formula, space group, system, method, remark, migration barrier (in all three dimensions) [eV]
zinc-blende boron arsenide, -, "interstitial nickel diffusion, neutral charge state", CCSD(T) embedded in RPA+, "The region's orbitals weren't clearly set apart from the rest in both structures, so the two regions may not be alike; It changes RPA+ by unusually much, and no larger region or basis confirmed that; this method missed its lab check", 0.79
zinc-blende cadmium telluride, F-43m, "interstitial arsenic diffusion, 1- charge state", HSE06, -, 0.60
zinc-blende boron nitride, -, "interstitial argon diffusion, neutral charge state", RPA+ on r2SCAN's orbitals, this method missed its lab check, 1.23
MgO, -, "N migration by the interstitial mechanism, rock-salt, charge +1, unpaired electrons: 2", HSE06, this method missed its lab check, 2.66